RbMgAlCl₆ [P3̄1c, #163]; r2SCAN+rVV10; ΔE_hull 53 meV per atom; cohesive energy of the solid 3.68 eV atom⁻¹; density 2.35 g/cm3
EuRh₂ [Fd3̄m, #227]; r2SCAN meta-GGA; stiffness matrix element C11 187 GPa; stiffness matrix element C12 112 GPa; stiffness matrix element C44 55.7 GPa
C₄H₁₂N₄O₆ [C2/c, #15]; r2SCAN+rVV10; K/μ 2.80; compressional wave velocity 4.04 km/s; transverse elastic wave velocity vt 1.99 km/s; Debye sound velocity vD 2.23 km/s; θD 329 K; glass limit of κ_lat 1.1 W/(m K)
Ag₂SbTe₂Se [Cmc2₁, #36]; r2SCAN+rVV10; DOS at EF 0.60 per eV per atom
CsAgPuCl5 [C2/c]; r2SCAN+rVV10; ΔE_hull 64 meV per atom; cohesive energy of the solid 3.75 eV atom⁻¹; density 4.24 g/cm3; E_form (SOC) -1.959 eV atom⁻¹
CsKSiSe₂S [C2/m, #12]; r2SCAN+rVV10; formation energy per atom -1.22 eV atom⁻¹
Y₂Mg₃Al₂ [Cmmm, #65]; r2SCAN meta-GGA; reflectivity (450 nm) 63 %; reflectivity (550 nm) 64 %; reflectivity (633 nm) 65 %; reflectivity (650 nm) 66 %
C₁₃H₁₀ClI₂N [C2/c, #15]; r2SCAN+rVV10; abs(CQ) for I 2070 MHz; highest I NQR frequency 620 MHz; main component Vzz of the EFG tensor at Cl 11.6 ×10²¹ V/m²; (Vxx − Vyy)/Vzz at the Cl site 0.43; abs(CQ) for Cl 22.9 MHz; highest Cl NQR frequency 11.8 MHz
Mg₂Pd₈Ga [C2/m, #12]; r2SCAN meta-GGA; unscreened plasma frequency 4.21 eV; root-mean-square Fermi velocity 5.96 ×10⁵ m/s; figure of merit ρ0λ 17.9 ×10⁻¹⁶ Ω m²; ħω_p,min 3.26 eV; highest plasma frequency ωp in any direction 4.75 eV; electrical resistivity times electron mean free path (ρ·λ) for transport along the best axis 14.8 ×10⁻¹⁶ Ω m²
Se [P3221]; HSE06 hybrid DFT; calculated band gap 1.93 eV; vs lab value: Se (hexagonal tellurium structure): band gap 1.8 eV (298 K)
K₂UOSe₃ [Immm, #71]; r2SCAN+rVV10; mh* (∥ b) 0.41 mₑ; hole mass parallel to the c-axis 6.5 mₑ; a-axis hole effective mass 6.6 mₑ
CuAgSn₄ [C2/c, #15]; r2SCAN meta-GGA; 5p-projected electron count per Sn site in the occupied bands 2.5; Sn 5p-band center vs. EF (occupied states) -3.29 eV